r²SCAN gives the (10-10) face of lithium tantalum oxide LiTaO2 [P63/mmc] (Ta (out of TaO2) termination above 2 O (out of TaO2) and 2 Li) a work function of 3.53 eV.